{"formula": "amorphous InGaZnO4 (cooled at 270 K/ps)", "case": "O vacancy with one H 3.0 Å away (charge 0; as H on metal; the missing O was bonded to 1 In, 1 Ga and 1 Zn; the metals nearest to the vacant site are Zn at 1.7 Å, In at 2.1 Å, Ga at 2.5 Å, Zn at 3.2 Å and Zn at 3.5 Å)", "xc": "LAK on r2SCAN geometries", "remark": "not checked against measurements; a learned potential made the glass; this form is never the stable one in HSE06", "square root of the second central moment of the full EPR spectrum due to In, Ga and H hyperfine interactions [mT]": 103.3, "square root of the second central moment of the full EPR spectrum due to In, Ga and H hyperfine interactions without the nucleus contributing most [mT]": 8.6, "participation ratio P of the spin distribution (~170-atom cell, whole cell = 1)": 0.046}